Calculations on the gas-phase dissociative ionization e⁻ + SiEtF3 → SiF3⁺ + C2H5 + 2 e⁻ with r2SCAN-D4//ωB97X-D3(BJ) (remark: not checked against measurements) yield a thermochemical threshold at 0 K of 13.07 eV.